Simulation summary

boron in place of an nickel atom in amorphous Ni₅₀Ta₅₀, mean over sites by RPBE on r²SCAN geometries (remark: the same calculation in r2SCAN missed its lab check; a learned potential made the glass; only 2 sites gave a value; sites were chosen for an easy hop of the host's atom) -> vacancy-hop activation energy relative to Ni self-diffusion (migration barrier difference minus binding energy) -0.50 eV
Ag on Ni's site in amorphous Ni50Ta50, mean over sites by RPBE on r²SCAN geometries (remark: the same calculation in r2SCAN missed its lab check; a learned potential made the glass; only 2 sites gave a value; sites were chosen for an easy hop of the host's atom) -> vacancy-hop activation energy relative to Ni self-diffusion (migration barrier difference minus binding energy) -0.32 eV